the nitrogen vacancy with an added hydrogen atom near the interface of SiO2 deposited on the polar faces of GaN (3.9 Å from the SiO2/Ga-face GaN(0001) interface (interface 1), on the GaN side) was studied in DFT (r2SCAN) (remark: one site in one model; the passivant doesn't stay bonded at the defect; the same calculation in HSE06 missed its lab check), where its trap energy ET − EV for the +2/0 transition, with respect to the GaN valence band equals 1.55 eV.

Si on Ga's site with added H near the interface of pseudomorphic Al0.25Ga0.75N on GaN(0001) (3.6 Å from the Al0.25Ga0.75N/Ga-face GaN(0001) interface (interface 1), on the GaN side) was studied in hybrid DFT (HSE06) (remark: one site in one model; one charge is only metastable; the passivant doesn't stay bonded at the defect; this method missed its lab check), where its trap energy ET − EV for the +2/+1 transition, with respect to the GaN valence band equals 3.46 eV.

Within TASK, interstitial H near the interface of Si3N4 on GaN(1-100) (4.6 Å into the amorphous Si3N4 from interface 2, bonded to 1 N at charge +1, bonded to 1 Si at charge -1) (remark: one site in one model; a metastable level in HSE06; the same calculation in HSE06 missed its lab check) is found to have a trap energy ET − EV for the 0/-1 transition, with respect to the GaN valence band of 1.06 eV.

a Ga vacancy near the interface between Al2SiO5 and GaN(0001) (GaN side of interface 1, the Ga-face (0001) of GaN facing Al2SiO5, 6.1 Å in, 4 N neighbours) was studied in TASK (remark: one site in one model; a metastable level in HSE06; the defect moves or rebonds away from this site; not converged with the cell's size; the same calculation in HSE06 missed its lab check), where its trap energy ET − EV for the +3/+2 transition, with respect to the GaN valence band equals 0.50 eV.